Simulation summary

NiP (space group Pbca) by r2SCAN meta-GGA -> relative mass increase Δm/m0 for the first S uptake step 35.8 %